First-principles data

MgCdZn2O4 (Pmm2), -2% biaxial strain in the (100) plane / DFT (LDA) / lowest q = 0 optical phonon frequency ν_opt (minus sign if imaginary): 69.48 cm^-1